DFT results

Lu3PtAl3Ge2 (P-62m) by r2SCAN meta-GGA → theoretical density 9.35 g cm⁻³, energy relative to the most stable decomposition products -31 meV atom⁻¹, cohesive energy Ec 5.08 eV per atom, N(EF) 0.38 per eV per atom
Sn2Sb2Se5 (P-3m1) by optB86b-vdW → heat of formation -0.35 eV per atom; vs measured: Sn2Sb2Se5 (phase not stated): formation enthalpy = -338.6 kJ/mol (298 K, EMF)
CuMg₂V₂O₈ (P2₁/c) by r²SCAN+U with independent particles and r²SCAN+U's gap, at 589 nm → birefringence Δn at 589 nm for a photon energy below the direct gap 0.173, refractive index at 589 nm (for photon energies below the direct gap) 2.35
β-pyrochlore CsW₂O₆ by r2SCAN meta-GGA → magnetic moment 0.11 Bohr magnetons per atom
Y4As3 (R-3m) by r2SCAN meta-GGA → phonon-limited resistivity at room temperature along the most conductive direction (r2SCAN, with any spin-orbit correction) 35.53 micro-ohm cm
Zn₂AlO₂N (Cmc2₁) by r2SCAN meta-GGA → κL along the highest-κ direction at room temperature (r2SCAN, BTE) 26.67 W/m-K
SrPd4P2 (P42/mnm) by r2SCAN meta-GGA → theoretical density 8.14 g cm⁻³, energy relative to the most stable decomposition products 47 meV atom⁻¹, cohesive energy Ec 4.33 eV per atom, N(EF) 0.51 per eV per atom
Bi₂TeS₂ (R-3m), temperature: 300 by r²SCAN+rVV10 → r2SCAN BTE lattice thermal conductivity along c at room temperature 0.77 W/m-K
Sc3As2S (Immm) by r2SCAN meta-GGA → theoretical density 4.47 g cm⁻³, energy relative to the most stable decomposition products -6 meV atom⁻¹, N(EF) 0.28 per eV per atom
BiInS₂ (P2₁/m) by r²SCAN+rVV10 → daylight transmittance at a film thickness of 10 nm 43 %, LSPR quality factor −ε′/ε″ (λ = 633 nm) 0.00, reflectance (633 nm) 35 %, ΔR between polarizations at 633 nm 5 points, average interband ε2 from 800 to 2500 nm 1.6, volume-normalized absorption cross-section of a small spherical particle in water, averaged over λ = 700–1350 nm 1.49 μm² per μm³
KLiZn₃O₄ (Cm) by r2SCAN meta-GGA → volume per atom 12.2 Å^3/atom
La₂O₂(O₂) (C2/m) by HSE06 hybrid DFT → calculated energy gap 5.18 eV
CdGaPS (Pca2₁) by r2SCAN meta-GGA → Debye-averaged speed of sound 2.98 km/s, highest acoustic velocity v_max over all propagation directions 5.52 km/s, speed of the slowest acoustic mode in its slowest direction 2.41 km/s, characteristic acoustic impedance of the polycrystalline material 22.8 MRayl, Cahill minimum thermal conductivity κ_min at room temperature 0.67 W/m-K
Ca₃Hf₂O₇ (Cmc2₁) by r2SCAN meta-GGA → bulk elastic modulus 150 GPa
BaPdCuAl5 (P4mm) by r²SCAN, with independent particles → film extinction coefficient at 193 nm 1.73, index of refraction of the film at 193 nm 0.90, thickness giving an optical density (OD) of 3 at a wavelength of 193 nm 66 nm
CuGaGeS4 (I-4) by HSE06 hybrid DFT → heat of formation -0.58 eV per atom
Li₂NiMn(PO₄)₂ (P2₁/m) by HSE06 hybrid DFT (remark: with a line 92% as strong at 959 cm⁻¹) → wavenumber of the most intense infrared band (HSE06) 1041 cm⁻¹
PuRuB₄ (Cmmm), wavelength: 633, thickness: 10 by r2SCAN meta-GGA → minimum ħω_p over polarizations 1.30 eV, median-to-maximum ratio of the plasma frequencies along the three principal axes 1, reflectance (633 nm) 46 %, LSPR quality factor −ε′/ε″ (λ = 633 nm) 0.00, perceptual lightness L* 74, color coordinate a* -1
MgCN₂ (R-3m) by r²SCAN+rVV10 → frequency of the softest optical mode at the Brillouin-zone center 266 cm⁻¹, maximum zone-center phonon frequency with LO-TO splitting 2291 cm⁻¹
Ta₂Mo (I4/mmm) by r2SCAN meta-GGA → heat of formation -0.16 eV per atom
Ta₄BTe₈ (Pbam) by r²SCAN+rVV10 → net transport spin polarization along the majority-spin direction 0.00 %, root-mean-square Fermi speed ⟨v_F²⟩^(1/2) 3.65 10⁵ m/s, lowest Drude plasma frequency in any crystal direction 0.78 eV, resistivity–mean free path product 61.2 10⁻¹⁶ Ω m², ρ0λ along the optimal transport axis 26.6 10⁻¹⁶ Ω m², ρ × λ (worst-case axis) 216.3 10⁻¹⁶ Ω m²
Bi₃Te₄ (R-3m), gap: HSE06, wavelength: 215, period: 100, width: 30, height: 150 by r²SCAN, with independent particles → index of refraction of the film at 215 nm 0.89, film extinction coefficient at 215 nm 1.16
(11-1)-oriented M'-type DyTaO₄ surface by r2SCAN meta-GGA → surface energy per unit area 0.99 J/m2
Ra4Zr3TiO12 (P4/mmm) by r2SCAN meta-GGA → theoretical density 7.94 g cm⁻³, energy relative to the most stable decomposition products 14 meV atom⁻¹, cohesive energy Ec 6.53 eV per atom